Experiment gives LiFeO2 (cubic, Fm-3m) a density of 4.368 g/cm³ (single crystal). When LiFeO2 (lithium iron(III) oxide) (#33) is calculated with r2SCAN meta-GGA, the density ρ is 3.60 g/cc and the energy of cohesion is 4.91 eV per atom.

We ran r2SCAN meta-GGA on Be2AlF7 (#148) and found that its density ρ is 2.36 g/cc, its energy above the convex hull of competing phases is 7 meV per atom and its energy of cohesion is 5.38 eV per atom.

When SrCu (P6/mmm) is calculated with r2SCAN meta-GGA, the formation energy per atom is 0.0 eV per atom.

When Mg2In2Se5 (P-3m1) is calculated with DD-r2SCANH with spin-orbit coupling, the calculated electronic band gap is 1.8 eV.

We ran r2SCAN meta-GGA on Ta5Re2Ni2C3 (#139) and found that its formation energy per atom is -0.5 eV per atom.

We ran r2SCAN+U on AgCrO4 (C2/c) and found that its formation energy per atom is -1.1 eV per atom.

When Ti9O11 (#1) is calculated with r2SCAN+U, the average volume per atom is 11 A^3/atom.

When Rb2Sr(O2)2 (#122) is calculated with r2SCAN meta-GGA, the calculated minimum direct band gap is 2.99 eV.